First-principles data

| Formula | System | Theory | Nitrogen-14 hyperfine interaction tensor eigenvalue closest to zero [MHz] | ¹⁴N A-tensor eigenvalue of intermediate magnitude [MHz] | ¹⁴N hyperfine A-tensor eigenvalue with the largest absolute value [MHz] | Core spin-polarisation contribution to the ¹⁴N Fermi contact term [MHz] |
|---|---|---|---|---|---|---|
| β-Si₃N₄ | native N interstitial, charge 0, spin 1/2, about Cs symmetry, nucleus: N with 1 N at 1.31 Å and 2 Si at 1.70 to 1.75 Å, part of the defect, 1.31 Å from the atom with the most spin | HSE | -7.87 | -8.36 | 54.7 | -20.3 |